{"compound": "Sc4ZrAg5", "space_group": "P4/mmm", "method": "hybrid DFT (HSE06)", "formation energy from the elements [eV atom⁻¹]": -0.21}